First-principles data

a-In–Ga–Zn–O with cation ratio In:Ga:Zn = 3:2:1, O atom (bonded to 1 In and 2 Ga; 3.23 Å from the defect) at an O vacancy holding one H (charge -1; as H on metal; the missing O was bonded to 2 In, 1 Ga and 1 Zn; nearest metals Ga at 2.1 Å, In at 2.1 Å, Zn at 2.5 Å, In at 2.5 Å and In at 3.6 Å) / r2SCAN (remark: not checked against measurements; a learned potential made the glass; metals trap two of the electrons, and in HSE06 such forms are almost never as stable as charge +1; includes a lasting rearrangement of the glass; without the cell's charged background, about 0.2 eV higher per unit of positive charge; with the core hole its sign may differ) / O 1s binding energy shift without final-state effects, relative to the O average in the defect-free film: -0.06 eV / defect-induced initial-state shift in the O 1s binding energy of the same atom: -0.12 eV
amorphous gallium zinc oxide with an atomic Ga:Zn ratio of 1:5, O atom (neighbours Zn at 1.95 Å (which has 3 O), Zn at 1.97 Å (4 O), Zn at 2.05 Å (4 O), Zn at 2.10 Å (4 O); 2.95 Å from the defect) at an O vacancy holding one H (charge +1; as H on metal; the missing O was bonded to 2 Ga and 1 Zn; nearest metals Ga at 1.9 Å, Ga at 2.0 Å, Zn at 2.6 Å, Zn at 3.0 Å and Zn at 3.4 Å) / r2SCAN (remark: not checked against measurements; a learned potential made the glass; without the cell's charged background, about 0.2 eV higher per unit of positive charge; with the core hole its sign may differ) / O 1s binding energy shift without final-state effects, relative to the O average in the defect-free film: 0.45 eV / defect-induced initial-state shift in the O 1s binding energy of the same atom: 0.48 eV
a-In–Ga–Zn–O with cation ratio In:Ga:Zn = 2:1:3, O atom (bonded to 1 In and 3 Zn; 2.64 Å from the defect) at interstitial H (charge -1; as H on metal; nearest metals Ga at 1.6 Å, Zn at 1.9 Å, Zn at 3.1 Å, In at 3.2 Å and In at 3.3 Å) / r2SCAN (remark: not checked against measurements; a learned potential made the glass; usually not the lowest form at this charge; includes a lasting rearrangement of the glass; without the cell's charged background, about 0.2 eV higher per unit of positive charge; with the core hole its sign may differ) / O 1s binding energy shift without final-state effects, relative to the O average in the defect-free film: 0.15 eV / defect-induced initial-state shift in the O 1s binding energy of the same atom: 0.22 eV
amorphous In-Zn oxide (In:Zn = 2:1), O atom (neighbours In at 2.04 Å (which has 6 O), In at 2.05 Å (5 O), In at 2.11 Å (5 O)), defect-free, quenched sample 8 / r2SCAN (remark: not checked against measurements; a learned potential made the glass) / O 1s binding energy shift without final-state effects, relative to the O average in the defect-free film: -0.46 eV
a-In–Ga–Zn–O with cation ratio In:Ga:Zn = 1:3:2, O atom (bonded to 2 In and 2 Zn; 2.95 Å from the defect) at interstitial H (charge -1; as a hydroxyl; nearest metals Ga at 2.3 Å, Zn at 2.5 Å, Zn at 3.0 Å, In at 3.2 Å and Zn at 3.4 Å) / r2SCAN (remark: not checked against measurements; a learned potential made the glass; metals trap two of the electrons, and in HSE06 such forms are almost never as stable as charge +1; without the cell's charged background, about 0.2 eV higher per unit of positive charge; with the core hole its sign may differ) / O 1s binding energy shift without final-state effects, relative to the O average in the defect-free film: 0.14 eV / defect-induced initial-state shift in the O 1s binding energy of the same atom: -0.02 eV
amorphous indium zinc oxide with an atomic In:Zn ratio of 5:1, O atom (bonded to 3 In and 1 Zn; 2.91 Å from the defect) at an O vacancy holding one H (charge -1; as H on metal; the missing O was bonded to 4 In; nearest metals In at 1.7 Å, In at 2.4 Å, In at 2.4 Å, In at 2.8 Å and Zn at 3.4 Å) / r2SCAN (remark: not checked against measurements; a learned potential made the glass; metals trap two of the electrons, and in HSE06 such forms are almost never as stable as charge +1; without the cell's charged background, about 0.2 eV higher per unit of positive charge; with the core hole its sign may differ) / O 1s binding energy shift without final-state effects, relative to the O average in the defect-free film: -0.12 eV / defect-induced initial-state shift in the O 1s binding energy of the same atom: -0.01 eV
a-In–Ga–Zn–O with cation ratio In:Ga:Zn = 1:3:6, O atom (bonded to 4 Zn; 3.92 Å from the defect) at interstitial H (charge +1; as a hydroxyl; nearest metals Ga at 2.2 Å, Zn at 2.3 Å, Zn at 2.3 Å, Zn at 2.7 Å and Zn at 2.8 Å) / r2SCAN (remark: not checked against measurements; a learned potential made the glass; includes a lasting rearrangement of the glass; without the cell's charged background, about 0.2 eV higher per unit of positive charge; with the core hole its sign may differ) / O 1s binding energy shift without final-state effects, relative to the O average in the defect-free film: 0.15 eV / defect-induced initial-state shift in the O 1s binding energy of the same atom: 0.15 eV
a-In–Ga–Zn–O with cation ratio In:Ga:Zn = 1:4:1, O atom (bonded to 1 In and 3 Ga; 3.19 Å from the defect) at interstitial H (charge +1; as a hydroxyl; nearest metals Ga at 2.4 Å, In at 2.8 Å, Ga at 2.8 Å, Ga at 3.0 Å and In at 3.1 Å) / r2SCAN (remark: not checked against measurements; a learned potential made the glass; without the cell's charged background, about 0.2 eV higher per unit of positive charge; with the core hole its sign may differ) / O 1s binding energy shift without final-state effects, relative to the O average in the defect-free film: 0.69 eV / defect-induced initial-state shift in the O 1s binding energy of the same atom: 0.19 eV
amorphous In-Zn oxide (In:Zn = 1:2), O atom (bonded to 2 In and 2 Zn; to 2 In and 3 Zn without the defect; 3.30 Å from the defect) at an O vacancy (charge 0; the missing O was bonded to 1 In and 3 Zn; nearest metals Zn at 1.7 Å, In at 2.4 Å, Zn at 2.4 Å, Zn at 2.7 Å and Zn at 3.0 Å) / r2SCAN (remark: not checked against measurements; a learned potential made the glass; with the core hole its sign may differ) / O 1s binding energy shift without final-state effects, relative to the O average in the defect-free film: -0.04 eV / defect-induced initial-state shift in the O 1s binding energy of the same atom: -0.28 eV
reduced-density amorphous InGaZnO4 (ρ = 5.24 g cm⁻³), O atom (bonded to 2 In and 1 Zn; 2.90 Å from the defect) at an O vacancy with one H 2.5 Å away (charge -1; as H on metal; the missing O was bonded to 2 In and 2 Zn; the metals nearest to the vacant site are In at 1.7 Å, Zn at 1.8 Å, In at 2.1 Å, Zn at 2.3 Å and Ga at 3.4 Å) / r2SCAN (remark: not checked against measurements; a learned potential made the glass; it may ionize in a larger cell; metals trap two of the electrons, and in HSE06 such forms are almost never as stable as charge +1; without the cell's charged background, about 0.2 eV higher per unit of positive charge; with the core hole its sign may differ) / O 1s binding energy shift without final-state effects, relative to the O average in the defect-free film: -0.21 eV / defect-induced initial-state shift in the O 1s binding energy of the same atom: -0.03 eV
a-In–Ga–Zn–O with cation ratio In:Ga:Zn = 2:3:1, O atom (bonded to 2 In and 1 Ga; 3.48 Å from the defect) at an O vacancy (charge 0; the missing O was bonded to 2 In and 1 Ga; nearest metals Ga at 1.5 Å, In at 1.7 Å, In at 2.5 Å, Ga at 2.8 Å and Zn at 3.1 Å) / r2SCAN (remark: not checked against measurements; a learned potential made the glass; with the core hole its sign may differ) / O 1s binding energy shift without final-state effects, relative to the O average in the defect-free film: -0.62 eV / defect-induced initial-state shift in the O 1s binding energy of the same atom: -0.37 eV
amorphous gallium zinc oxide with an atomic Ga:Zn ratio of 1:2, O atom (bonded to 1 Ga and 2 Zn; to 2 Ga and 2 Zn without the defect; 2.23 Å from the defect) at an O vacancy (charge 0; the missing O was bonded to 1 Ga and 3 Zn; nearest metals Ga at 1.4 Å, Zn at 2.0 Å, Zn at 2.4 Å, Zn at 2.5 Å and Ga at 3.4 Å) / r2SCAN (remark: not checked against measurements; a learned potential made the glass; includes a lasting rearrangement of the glass; with the core hole its sign may differ) / O 1s binding energy shift without final-state effects, relative to the O average in the defect-free film: -0.42 eV / defect-induced initial-state shift in the O 1s binding energy of the same atom: -0.31 eV
amorphous indium zinc oxide with an atomic In:Zn ratio of 1:1, O atom (bonded to 3 In and 1 Zn; 3.03 Å from the defect) at an O vacancy (charge 0; the missing O was bonded to 2 In and 2 Zn; nearest metals In at 1.7 Å, In at 2.0 Å, Zn at 2.1 Å, Zn at 2.5 Å and In at 3.6 Å) / r2SCAN (remark: not checked against measurements; a learned potential made the glass; with the core hole its sign may differ) / O 1s binding energy shift without final-state effects, relative to the O average in the defect-free film: 0.24 eV / defect-induced initial-state shift in the O 1s binding energy of the same atom: -0.10 eV
amorphous In-Ga-Zn oxide (In:Ga:Zn = 1:2:1), O atom (bonded to 2 Ga and 2 Zn; to 2 Ga and 1 Zn without the defect; 3.66 Å from the defect) at an O vacancy holding one H (charge -1; as H on metal; the missing O was bonded to 1 In and 2 Ga; nearest metals Ga at 1.7 Å, Ga at 2.1 Å, Ga at 2.5 Å, In at 3.2 Å and In at 3.4 Å) / r2SCAN (remark: not checked against measurements; a learned potential made the glass; metals trap two of the electrons, and in HSE06 such forms are almost never as stable as charge +1; includes a lasting rearrangement of the glass; without the cell's charged background, about 0.2 eV higher per unit of positive charge; with the core hole its sign may differ) / O 1s binding energy shift without final-state effects, relative to the O average in the defect-free film: -0.10 eV / defect-induced initial-state shift in the O 1s binding energy of the same atom: -0.18 eV
amorphous indium gallium oxide with an atomic In:Ga ratio of 1:1, O atom (neighbours Ga at 1.85 Å (which has 4 O), Ga at 1.88 Å (5 O), In at 2.00 Å (5 O); 2.44 Å from the defect) at interstitial H (charge -1; as H on metal; nearest metals Ga at 1.8 Å, In at 2.1 Å, In at 2.3 Å, In at 3.0 Å and Ga at 3.3 Å) / r2SCAN (remark: not checked against measurements; a learned potential made the glass; usually not the lowest form at this charge; without the cell's charged background, about 0.2 eV higher per unit of positive charge; with the core hole its sign may differ) / O 1s binding energy shift without final-state effects, relative to the O average in the defect-free film: -0.64 eV / defect-induced initial-state shift in the O 1s binding energy of the same atom: -0.51 eV
amorphous Ga-Zn oxide (Ga:Zn = 5:1), O atom (bonded to 2 Ga and 1 Zn; 3.79 Å from the defect) at interstitial H (charge -1; as a hydroxyl; nearest metals Ga at 2.4 Å, Ga at 2.5 Å, Zn at 2.8 Å, Ga at 2.9 Å and Ga at 3.0 Å) / r2SCAN (remark: not checked against measurements; a learned potential made the glass; metals trap two of the electrons; includes a lasting rearrangement of the glass; without the cell's charged background, about 0.2 eV higher per unit of positive charge; with the core hole its sign may differ) / O 1s binding energy shift without final-state effects, relative to the O average in the defect-free film: 0.08 eV / defect-induced initial-state shift in the O 1s binding energy of the same atom: 0.10 eV
amorphous Ga2O3, O atom (bonded to 3 Ga; 2.89 Å from the defect) at interstitial H (charge -1; as H on metal; nearest metals Ga at 1.5 Å, Ga at 2.6 Å, Ga at 2.6 Å, Ga at 2.7 Å and Ga at 3.4 Å) / r2SCAN (remark: not checked against measurements; a learned potential made the glass; usually not the lowest form at this charge; without the cell's charged background, about 0.2 eV higher per unit of positive charge; with the core hole its sign may differ) / O 1s binding energy shift without final-state effects, relative to the O average in the defect-free film: 0.03 eV / defect-induced initial-state shift in the O 1s binding energy of the same atom: -0.11 eV
amorphous gallium zinc oxide with an atomic Ga:Zn ratio of 2:1, O atom (neighbours Ga at 1.79 Å (which has 4 O), Ga at 1.88 Å (4 O), Zn at 1.94 Å (4 O)), defect-free, quenched sample 8 / r2SCAN (remark: not checked against measurements; a learned potential made the glass) / O 1s binding energy shift without final-state effects, relative to the O average in the defect-free film: -0.11 eV
amorphous indium gallium oxide with an atomic In:Ga ratio of 2:1, O atom (bonded to 2 In and 1 Ga; 2.93 Å from the defect) at interstitial H (charge -1; as H on metal; nearest metals In at 1.9 Å, In at 2.3 Å, Ga at 3.0 Å, Ga at 3.1 Å and In at 3.2 Å) / r2SCAN (remark: not checked against measurements; a learned potential made the glass; usually not the lowest form at this charge; without the cell's charged background, about 0.2 eV higher per unit of positive charge; with the core hole its sign may differ) / O 1s binding energy shift without final-state effects, relative to the O average in the defect-free film: 0.32 eV / defect-induced initial-state shift in the O 1s binding energy of the same atom: 0.00 eV
amorphous In-Ga-Zn oxide (In:Ga:Zn = 1:1:2), O atom (bonded to 1 In and 2 Zn; 2.81 Å from the defect) at interstitial H (charge -1; as H on metal; nearest metals Zn at 1.7 Å, Ga at 1.7 Å, Zn at 2.6 Å, Ga at 3.2 Å and In at 3.3 Å) / r2SCAN (remark: not checked against measurements; a learned potential made the glass; usually not the lowest form at this charge; includes a lasting rearrangement of the glass; without the cell's charged background, about 0.2 eV higher per unit of positive charge; with the core hole its sign may differ) / O 1s binding energy shift without final-state effects, relative to the O average in the defect-free film: -0.39 eV / defect-induced initial-state shift in the O 1s binding energy of the same atom: 0.16 eV